| compound | space group | system | method | result |
|---|---|---|---|---|
| cubic Laves phase YIr2 | - | Pd(Ir) defect, 1 in 16 | LDA | density of states within about 0.4 eV of the Fermi energy 0.697 states/eV per atom |
| ordered Ge0.5Si2.5N4 | I-4 | Ge(Si) (q = 0) defect (site 1 of 2), 28-atom cell, from the pure elements | PBE | ΔEf 2.26 eV |